Simulation summary

monoclinic HfO₂, Br_O, 3-coordinate O site, mean O–Hf bond length 2.08 Å, spin-only moments 1 μB (charge 0) and 0 μB (charge -1) by r²SCAN (remark: one charge would lose its carrier to a band; the host also self-traps holes; such values missed their lab check) -> FWHM at 0 K of the luminescence from hole capture by a centre of charge -1 0.43 eV